Simulation summary

compound; case; theory; remark; result
substitutional tantalum on an tungsten site in a-Ta40W35Si25; mean over sites; RPBE on r2SCAN geometries; "not checked against measurements; a learned potential made the glass; only 2 sites gave a value; sites were chosen for an easy hop of the host's atom"; "Eb(solute–V_W), neighbouring pair, positive for attraction -0.02 eV; energy barrier for hopping into an adjacent W vacancy 1.17 eV; Q − Q_self for the vacancy hop, with W as the self-diffusing atom (barrier difference less binding) -0.23 eV"
substitutional antimony on an tungsten site in a-W39Si23N38; mean over sites; RPBE on r2SCAN geometries; "not checked against measurements; a learned potential made the glass; some hops differ from the host atom's; sites were chosen for an easy hop of the host's atom"; "Eb(solute–V_W), neighbouring pair, positive for attraction 0.59 eV; Q − Q_self for the vacancy hop, with W as the self-diffusing atom (barrier difference less binding) -0.93 eV"
substitutional lanthanum on an tungsten site in a-WSi2; mean over sites; PBEsol on r2SCAN geometries; "not checked against measurements; a learned potential made the glass; some hops differ from the host atom's; only 2 sites gave a value; sites were chosen for an easy hop of the host's atom"; Eb(solute–V_W), neighbouring pair, positive for attraction 1.96 eV
substitutional antimony on an tungsten site in a-W50Si20N30; mean over sites; DFT (r2SCAN); "not checked against measurements; a learned potential made the glass; some hops differ from the host atom's; only 1 site gave a value; sites were chosen for an easy hop of the host's atom"; "Eb(solute–V_W), neighbouring pair, positive for attraction 0.66 eV; Q − Q_self for the vacancy hop, with W as the self-diffusing atom (barrier difference less binding) -1.61 eV"
substitutional niobium on an tungsten site in a-W2C; mean over sites; RPBE on r2SCAN geometries; "not checked against measurements; a learned potential made the glass; sites were chosen for an easy hop of the host's atom"; "Eb(solute–V_W), neighbouring pair, positive for attraction 0.04 eV; energy barrier for hopping into an adjacent W vacancy 0.62 eV; Q − Q_self for the vacancy hop, with W as the self-diffusing atom (barrier difference less binding) -0.37 eV"